At the PBEsol+DMFT level, Fe3Al2B2 [Cmmm] shows a largest long-lived d-shell local moment in the paramagnetic state of 0.623 μ_B, a maximum equal-time d-shell moment of 1.775 μ_B and a quasiparticle mass enhancement of 1.820.

According to PBEsol+DMFT, Cl replacing Se (site 1 of 3) in Nb₂S₅Se₃W₂ [P1, No. 1] (1 in 6) has a largest long-lived d-shell local moment in the paramagnetic state of 0.198 μ_B and a maximum equal-time d-shell moment of 1.695 μ_B.

According to PBEsol+DMFT, Cd replacing Ni in gamma-nickel(II) orthosilicate (1 in 8) has a largest long-lived d-shell local moment in the paramagnetic state of 1.886 μ_B and a maximum equal-time d-shell moment of 1.916 μ_B.

According to PBEsol+DMFT, neutral H at an interstitial site in C₆Mn₂N₆Ru [P-31m, No. 162] (30-atom cell) has a largest long-lived d-shell local moment in the paramagnetic state of 4.792 μ_B and a maximum equal-time d-shell moment of 4.814 μ_B.

According to PBEsol+DMFT, a neutral Rh vacancy in SmRh [Pm-3m] (32-atom cell) has a largest long-lived d-shell local moment in the paramagnetic state of 0.086 μ_B and a maximum equal-time d-shell moment of 1.208 μ_B.

According to PBEsol+DMFT, B₆Co₂₁Ga₂ [Fm-3m, No. 225] has a largest long-lived d-shell local moment in the paramagnetic state of 0.516 μ_B and a maximum equal-time d-shell moment of 1.575 μ_B.

According to PBEsol+DMFT, RuIr3 [P4/mmm] has a largest long-lived d-shell local moment in the paramagnetic state of 0.127 μ_B, a maximum equal-time d-shell moment of 1.580 μ_B and a quasiparticle mass enhancement of 1.056.

At the PBEsol+DMFT level, Ti3Al2 [R-3m] shows a largest long-lived d-shell local moment in the paramagnetic state of 0.346 μ_B and a maximum equal-time d-shell moment of 1.683 μ_B.

At the PBEsol+DMFT level, Se₄SnV [P2/m, No. 10] shows a largest long-lived d-shell local moment in the paramagnetic state of 1.013 μ_B, a maximum equal-time d-shell moment of 2.014 μ_B and a quasiparticle mass enhancement of 1.769.

According to PBEsol+DMFT, NPtRhSr₂ [P4/mmm, No. 123] has a largest long-lived d-shell local moment in the paramagnetic state of 0.090 μ_B and a maximum equal-time d-shell moment of 1.180 μ_B.

At the PBEsol+DMFT level, Ta replacing Mo (site 3 of 3) in Mo₃S₇TeTi [P3m1, No. 156] (1 in 9) shows a largest long-lived d-shell local moment in the paramagnetic state of 0.319 μ_B and a maximum equal-time d-shell moment of 1.751 μ_B.

At the PBEsol+DMFT level, tetragonal dichromium boride (100) (5.1 Å film) shows a largest long-lived d-shell local moment in the paramagnetic state of 3.879 μ_B and a maximum equal-time d-shell moment of 4.054 μ_B.